Calculated properties

Formula; Space group; Method; Remark; Energy of mixing from ScCuO2 and YCuO2 in the R-3m structure [meV/atom]
Cu3Sc2YO6; C2/m; revTPSS; doubtful: it includes the strain energy of another functional's geometry; 10.32